Simulation summary

[MACE-MPA-0 (machine-learned potential)] La3 P2 S1 (space group P3̄m1): shear modulus (VRH average) = 44.08 GPa, Young's modulus (Voigt–Reuss–Hill average) = 110.3 GPa, stiffness matrix element C11 = 133.3 GPa, stiffness matrix element C12 = 42.08 GPa, stiffness matrix element C13 = 51.02 GPa, stiffness matrix element C33 = 110.7 GPa
[DFT-HSE06] Cd1 Te4 Zn3 (space group R3m), substitutional aluminum on the cadmium site, 1 in 4: calculated widest gap in the density of states around EF = 1.818 eV, calculated E_LUMO − E_HOMO = 0.000 eV
[DFT-HSE06] stannite-type Cu₂HgSiTe₄, substitutional molybdenum on the copper site, 1 in 8: calculated widest gap in the density of states around EF = 0.524 eV, calculated E_LUMO − E_HOMO = 0.000 eV
[mTASK] InAl4As3Sb2 (space group Imm2), (100) surface, 8.4 Å film: electron affinity χ = 3.43 eV
[DFT-r2SCAN] La1 Mg8, (110)-oriented slab, about 14 Å thick ({100} on the underlying cubic axes), with In for the outermost Mg: density of electronic states g(E) within roughly 0.2 eV on either side of the Fermi level = 0.542 states/eV per atom
[DFT-r2SCAN] F6 Li1 Rb1 Ru1 (space group P312), (112̄0) face, 10.6 Å film: magnetic moment = 0.33 Bohr magnetons per atom
[r2SCAN+rVV10] Ca1 Cr2 Se4 (space group P2/m), substitutional manganese on the chromium site (site 2 of 2), 1 in 8: calculated widest gap in the density of states around EF = 0.432 eV, calculated E_LUMO − E_HOMO = 0.000 eV
[r2SCAN+rVV10] In4AlN3P2 (space group R3m), (11-20) surface, 7.3 Å film: electron affinity χ = 4.40 eV